Computed values

Pt<sub>2</sub>Sn<sub>5</sub> (R-3m) by BEEF-vdW => electronic density of states near the Fermi level (within about 0.2 eV) 0.400 states/eV per atom
Pd6AgAl2 (Fmmm) by DFT-HSE06 => electronic density of states near the Fermi level (within about 0.2 eV) 0.261 states/eV per atom
S<sub>2</sub>SiSnY<sub>4</sub> (I-4m2) by DFT-HSE06 => electronic density of states near the Fermi level (within about 0.2 eV) 0.135 states/eV per atom
ThCr2Si2-type Co<sub>2</sub>P<sub>2</sub>Sm, uniaxial [001] strain of -1.6% by BEEF-vdW => electronic density of states near the Fermi level (within about 0.2 eV) 1.571 states/eV per atom, spin polarization around the Fermi energy 71.18 %, maximum atom-resolved spin moment 5.392 Bohr magnetons, E(ε) − E(0) 0.787 meV atom⁻¹, stress along the uniaxial loading direction (positive for tension) -1.004 GPa
AgAl<sub>4</sub>Ba<sub>2</sub>Mg (C2/m), uniaxial [010] strain of +0.8% by DFT-PBEsol => electronic density of states near the Fermi level (within about 0.2 eV) 0.714 states/eV per atom, E(ε) − E(0) 0.356 meV atom⁻¹, stress along the uniaxial loading direction (positive for tension) 0.502 GPa
Al<sub>2</sub>Rh<sub>2</sub>Si (P-3m1), using the Co<sub>2</sub>Al<sub>2</sub>Si cell parameters by DFT-r2SCAN => electronic density of states near the Fermi level (within about 0.2 eV) 0.314 states/eV per atom, G<sub>VRH</sub> 112.0 GPa, E<sub>VRH</sub> 302.9 GPa, elastic constant C<sub>11</sub> 482.5 GPa, elastic constant C<sub>12</sub> 300.0 GPa, elastic constant C<sub>13</sub> 243.3 GPa
AsBiSb<sub>2</sub>Sn<sub>2</sub>Zn<sub>2</sub> (P1), uniaxial [001] strain of -1.2% by DFT-PBEsol => electronic density of states near the Fermi level (within about 0.2 eV) 0.041 states/eV per atom, E(ε) − E(0) 0.888 meV atom⁻¹, stress along the uniaxial loading direction (positive for tension) -0.748 GPa
AlFe<sub>2</sub>Ti (Fm-3m) by LDA (VWN) => electronic density of states near the Fermi level (within about 0.2 eV) 1.014 states/eV per atom, mean Fermi velocity ⟨v<sub>F</sub>⟩ 2.155 10⁵ m/s, spin polarization around the Fermi energy -53.73 %, maximum atom-resolved spin moment 0.472 Bohr magnetons
MnNi<sub>6</sub>Zn (P4/mmm) by MS1 => electronic density of states near the Fermi level (within about 0.2 eV) 0.536 states/eV per atom, spin polarization around the Fermi energy -30.13 %, maximum atom-resolved spin moment 3.518 Bohr magnetons
SrAg2Ga3 (P6/mmm) by DFT-r2SCAN => electronic density of states near the Fermi level (within about 0.2 eV) 0.264 states/eV per atom
Cu<sub>3</sub>GePd<sub>4</sub> (I4/mmm), (001) biaxial strain, ε<sub>∥</sub> = +2.4%, ε<sub>⊥</sub> = 0 by DFT-r2SCAN => electronic density of states near the Fermi level (within about 0.2 eV) 0.320 states/eV per atom, mean in-plane stress σ<sub>∥</sub> (positive = tensile) 7.752 GPa
YCo5 (P6/mmm), +2% uniaxial strain along [11-20] by AM05 => electronic density of states near the Fermi level (within about 0.2 eV) 1.519 states/eV per atom, spin polarization around the Fermi energy -78.22 %, maximum atom-resolved spin moment 1.572 Bohr magnetons [observed: unstrained YCo5 (CaCu5 type, P6/mmm): ordered moment = 1.74 μB (for Co, neutron diffraction)]
YPd2Zn (Pmma) by DFT-PBEsol => electronic density of states near the Fermi level (within about 0.2 eV) 0.478 states/eV per atom
BaNi<sub>3</sub> (R-3m), (0001) biaxial strain, ε<sub>∥</sub> = +3%, ε<sub>⊥</sub> = 0 by DFT-PBEsol => electronic density of states near the Fermi level (within about 0.2 eV) 1.085 states/eV per atom, mean Fermi velocity ⟨v<sub>F</sub>⟩ 2.418 10⁵ m/s, E(ε) − E(0) 25.80 meV atom⁻¹, mean in-plane stress σ<sub>∥</sub> (positive = tensile) 6.917 GPa
Au<sub>6</sub>GaZn (Cmmm), shear strain of +1.5% between the [010] and [100] directions by BEEF-vdW => electronic density of states near the Fermi level (within about 0.2 eV) 0.309 states/eV per atom, E(ε) − E(0) 0.390 meV atom⁻¹, τ 0.431 GPa
Ba<sub>3</sub>IrO<sub>6</sub> (Fm-3m) by TPSS => electronic density of states near the Fermi level (within about 0.2 eV) 0.231 states/eV per atom, spin polarization around the Fermi energy 74.55 %, maximum atom-resolved spin moment 1.597 Bohr magnetons
Mo (Fd-3m) by DFT (LDA) => electronic density of states near the Fermi level (within about 0.2 eV) 1.365 states/eV per atom
Fe<sub>4</sub>IrTi (F-43m), uniaxial [001] strain of -1.2% by rVV10 => electronic density of states near the Fermi level (within about 0.2 eV) 1.218 states/eV per atom, spin polarization around the Fermi energy -21.73 %, maximum atom-resolved spin moment 1.827 Bohr magnetons, E<sub>MAE</sub> (easy axis > 0) 0.007 meV atom⁻¹, E<sub>MCA</sub>/V (easy axis positive) 0.083 MJ/m³, μ<sub>orb</sub> of the most magnetic element 0.091 Bohr magnetons
AuBa<sub>2</sub>Rh (R3m) by DFT-HSE06 => electronic density of states near the Fermi level (within about 0.2 eV) 0.509 states/eV per atom
Cu (Fm-3m), +3% uniaxial strain along [001] by MS2 => electronic density of states near the Fermi level (within about 0.2 eV) 0.300 states/eV per atom, mean Fermi velocity ⟨v<sub>F</sub>⟩ 10.88 10⁵ m/s
PoZr (P6<sub>3</sub>/mmc), +1.5% axial strain along [1-100] at fixed cross-section by MS1 => electronic density of states near the Fermi level (within about 0.2 eV) 0.318 states/eV per atom, E(ε) − E(0) 1.959 meV atom⁻¹, stress along the uniaxial loading direction (positive for tension) 1.747 GPa
Sc5GeS4 (I4/m) by r²SCAN-L => electronic density of states near the Fermi level (within about 0.2 eV) 0.457 states/eV per atom
LaYMn2CSi2 (Cm) by DFT-PBEsol => electronic density of states near the Fermi level (within about 0.2 eV) 0.829 states/eV per atom
C<sub>2</sub>GaSiZr<sub>4</sub> (P-6m2), biaxially strained by -1.2% in the (10-10) plane by BEEF-vdW => electronic density of states near the Fermi level (within about 0.2 eV) 0.358 states/eV per atom